DFT results

As1 O2 Sc2 (space group I4/mmm) was studied in HSE06 (remark: doubtful: it includes the strain energy of another functional's geometry), where its formation energy per atom equals -2.73 eV/atom.

Within LDA, ordered ZrS₁.₂₅Te₀.₇₅ (space group P3m1) (remark: doubtful: it includes the strain energy of another functional's geometry) is found to have a formation energy per atom of -1.42 eV/atom.